Simulation summary

Formula  Space group  Case  Functional  Remark  Result  observed
Mg₂Hg₂SSe₃  P3m1  -  MACE-MPA-0 (machine-learned potential)  -  C44 13.18 GPa; Poisson's ratio (Voigt–Reuss–Hill average) 0.344; polycrystalline P-wave velocity 3.420 km/s; transverse acoustic velocity v_T in polycrystalline form 1.669 km/s; Debye temperature Θ_D from the average sound velocity 183.5 K  -
Hg₂SeTe  R3m  -  PET-OMat-S (machine-learned potential)  -  C44 12.60 GPa; Poisson's ratio (Voigt–Reuss–Hill average) 0.327; polycrystalline P-wave velocity 2.730 km/s; transverse acoustic velocity v_T in polycrystalline form 1.384 km/s; Debye temperature Θ_D from the average sound velocity 142.8 K  -
CoIr₃Ge₂  P3m1  -  PET-OMat-S (machine-learned potential)  -  C44 62.92 GPa; Poisson's ratio (Voigt–Reuss–Hill average) 0.361; polycrystalline P-wave velocity 4.346 km/s; transverse acoustic velocity v_T in polycrystalline form 2.029 km/s; Debye temperature Θ_D from the average sound velocity 279.0 K  -
YLuBi₂  P4/mmm  -  PET-OMat-S (machine-learned potential)  -  C44 16.57 GPa; Poisson's ratio (Voigt–Reuss–Hill average) 0.287; polycrystalline P-wave velocity 3.112 km/s; transverse acoustic velocity v_T in polycrystalline form 1.702 km/s; Debye temperature Θ_D from the average sound velocity 179.5 K  -
copper selenophosphate  I-42m  -  PET-OMAD-S (machine-learned potential)  -  C44 38.93 GPa; Poisson's ratio (Voigt–Reuss–Hill average) 0.335; polycrystalline P-wave velocity 4.450 km/s; transverse acoustic velocity v_T in polycrystalline form 2.218 km/s; Debye temperature Θ_D from the average sound velocity 273.1 K  -
In₄GaP₅  I-4  -  PET-OMat-S (machine-learned potential)  -  C44 45.15 GPa; Poisson's ratio (Voigt–Reuss–Hill average) 0.266; empirically predicted hardness H_V 5.148 GPa; polycrystalline P-wave velocity 4.871 km/s; transverse acoustic velocity v_T in polycrystalline form 2.751 km/s; Debye temperature Θ_D from the average sound velocity 310.7 K  -
Zr3MoCo2Cu2  P4mm  -  SevenNet-l3i5 (machine-learned potential)  doubtful: it relaxed to a cell whose proportions differ from the given one's by over 8%  C44 56.18 GPa; Poisson's ratio (Voigt–Reuss–Hill average) 0.380; polycrystalline P-wave velocity 4.665 km/s; transverse acoustic velocity v_T in polycrystalline form 2.055 km/s; Debye temperature Θ_D from the average sound velocity 274.4 K  -
ScInB₂O₆  R-3  -  PET-OMat-S (machine-learned potential)  -  C44 65.60 GPa; Poisson's ratio (Voigt–Reuss–Hill average) 0.293; polycrystalline P-wave velocity 7.552 km/s; transverse acoustic velocity v_T in polycrystalline form 4.083 km/s; Debye temperature Θ_D from the average sound velocity 617.9 K  -
silver phosphide  Pm-3m  -  HISS  -  C44 0.94 GPa; Poisson's ratio (Voigt–Reuss–Hill average) 0.381  -
Nb₂Ir₂GaBi  I-42d  -  MACE-MPA-0 (machine-learned potential)  -  C44 65.18 GPa; Poisson's ratio (Voigt–Reuss–Hill average) 0.328; polycrystalline P-wave velocity 4.386 km/s; transverse acoustic velocity v_T in polycrystalline form 2.217 km/s; Debye temperature Θ_D from the average sound velocity 271.9 K  -
CuZnO₂  P3m1  -  SevenNet-l3i5 (machine-learned potential)  -  C44 16.11 GPa; Poisson's ratio (Voigt–Reuss–Hill average) 0.435; polycrystalline P-wave velocity 4.836 km/s; transverse acoustic velocity v_T in polycrystalline form 1.642 km/s; Debye temperature Θ_D from the average sound velocity 242.4 K  -
NbCr₈  I4/mmm  -  PET-OMat-S (machine-learned potential)  -  C44 79.94 GPa; Poisson's ratio (Voigt–Reuss–Hill average) 0.293; polycrystalline P-wave velocity 6.668 km/s; transverse acoustic velocity v_T in polycrystalline form 3.606 km/s; Debye temperature Θ_D from the average sound velocity 518.4 K  -
Co4Pt3  I4/mmm  -  PBEsol  doubtful: the cell is unstable against strain in DFT  C44 142.2 GPa; Poisson's ratio (Voigt–Reuss–Hill average) 0.300; polycrystalline P-wave velocity 5.160 km/s; transverse acoustic velocity v_T in polycrystalline form 2.757 km/s; Debye temperature Θ_D from the average sound velocity 394.4 K  -
YFeGe  P4/nmm  -  MACE-MPA-0 (machine-learned potential)  doubtful: it relaxed to a cell whose proportions differ from the given one's by over 8%  C44 31.08 GPa; Poisson's ratio (Voigt–Reuss–Hill average) 0.303; polycrystalline P-wave velocity 4.237 km/s; transverse acoustic velocity v_T in polycrystalline form 2.251 km/s; Debye temperature Θ_D from the average sound velocity 283.7 K  -
LiRhCo₂C  P4/mmm  -  SevenNet-0 (machine-learned potential)  -  C44 22.78 GPa; Poisson's ratio (Voigt–Reuss–Hill average) 0.357; polycrystalline P-wave velocity 5.508 km/s; transverse acoustic velocity v_T in polycrystalline form 2.597 km/s; Debye temperature Θ_D from the average sound velocity 388.2 K  -
calcium orthotellurate  R-3  -  MACE-MPA-0 (machine-learned potential)  -  C44 54.93 GPa; Poisson's ratio (Voigt–Reuss–Hill average) 0.260; polycrystalline P-wave velocity 6.613 km/s; transverse acoustic velocity v_T in polycrystalline form 3.767 km/s; Debye temperature Θ_D from the average sound velocity 520.8 K  -
Ti₄AlGeC₂  P-6m2  -  PET-OMat-S (machine-learned potential)  -  C44 110.3 GPa; Poisson's ratio (Voigt–Reuss–Hill average) 0.196; polycrystalline P-wave velocity 7.786 km/s; transverse acoustic velocity v_T in polycrystalline form 4.787 km/s; Debye temperature Θ_D from the average sound velocity 656.9 K  -
Sc₄HfCd₅  P4/mmm  -  MACE-MPA-0 (machine-learned potential)  -  C44 61.60 GPa; Poisson's ratio (Voigt–Reuss–Hill average) 0.307; polycrystalline P-wave velocity 4.046 km/s; transverse acoustic velocity v_T in polycrystalline form 2.135 km/s; Debye temperature Θ_D from the average sound velocity 253.3 K  -
manganese sulfide  P4₂/mnm  lattice parameters set to CdS values  PET-OMat-S (machine-learned potential)  -  C44 14.84 GPa; Poisson's ratio (Voigt–Reuss–Hill average) 0.292; polycrystalline P-wave velocity 4.578 km/s; transverse acoustic velocity v_T in polycrystalline form 2.482 km/s; Debye temperature Θ_D from the average sound velocity 273.2 K  unstrained MnS (NaCl type, Fm-3m): Debye temperature = 419 K (from elastic constants)
Ti₂Al₃Co₃  R-3m  lattice parameters set to Ti₂Al₃Pt₃ values  PBEsol  -  C44 48.44 GPa; Poisson's ratio (Voigt–Reuss–Hill average) 0.183; polycrystalline P-wave velocity 5.340 km/s; transverse acoustic velocity v_T in polycrystalline form 3.326 km/s; Debye temperature Θ_D from the average sound velocity 442.1 K  -
SrCa₂Cu₉  R-3m  -  MACE-MPA-0 (machine-learned potential)  -  C44 29.49 GPa; Poisson's ratio (Voigt–Reuss–Hill average) 0.319; polycrystalline P-wave velocity 4.102 km/s; transverse acoustic velocity v_T in polycrystalline form 2.114 km/s; Debye temperature Θ_D from the average sound velocity 274.3 K  -
CaZr2Mo  P4/mmm  -  PET-OMat-S (machine-learned potential)  -  C44 17.60 GPa; Poisson's ratio (Voigt–Reuss–Hill average) 0.340; polycrystalline P-wave velocity 3.959 km/s; transverse acoustic velocity v_T in polycrystalline form 1.951 km/s; Debye temperature Θ_D from the average sound velocity 222.7 K  -
Nb₂MnFeIr₂Al₂  P-4m2  -  PBEsol  -  C44 115.2 GPa; Poisson's ratio (Voigt–Reuss–Hill average) 0.317; polycrystalline P-wave velocity 5.787 km/s; transverse acoustic velocity v_T in polycrystalline form 2.997 km/s; Debye temperature Θ_D from the average sound velocity 415.3 K  -
V₂Al  I4/mmm  -  PET-OMat-S (machine-learned potential)  -  C44 91.62 GPa; Poisson's ratio (Voigt–Reuss–Hill average) 0.292; polycrystalline P-wave velocity 7.015 km/s; transverse acoustic velocity v_T in polycrystalline form 3.801 km/s; Debye temperature Θ_D from the average sound velocity 520.4 K  -